[PBE] Mg3Re2B10 (Cmmm): formation energy = -0.2 eV atom⁻¹
[r2SCAN] strontium diiodide (SrI2) (C2/m): formation energy = -1.9 eV atom⁻¹; vs measured: SrI2 (Pbca): formation enthalpy -135.5 kcal/mol, or -1.959 eV/atom (298 K)
[r2SCAN] Fe7Rh (Im-3m): energy difference ΔE = E(AFM) − E(FM) with both states in the same structure = 165.6 meV per magnetic atom, change in E_AFM − EFM per 1% volume expansion = 0.03 meV per magnetic atom, relative volume excess of the ferromagnetic state over the antiparallel spin state = 0.02 %, ratio of local moment magnitudes in the ferromagnetic state to those in the antiferromagnetic state = 1.05
[HSE06] Li3SbO4 (P-1): calculated direct gap Eg^dir = 3.73 eV
[r2SCAN] alpha-tristrontium phosphate (R-3m): mass density = 4.52 g cm⁻³, energy relative to competing phases = -48 meV/atom, cohesion energy = 5.85 eV atom⁻¹; vs measured: density 4.53 g/cm³ (trigonal)
[r²SCAN+rVV10] Tl2MgThS4 (C2/c): magnetic moment = 0.0 μB per atom
[r2SCAN] HfV2H5 (R3): atomic volume = 7 Å^3/atom
[PBE] Tl2Ta4O11 (R32), nonmagnetic calculation: atomic volume = 13 Å^3/atom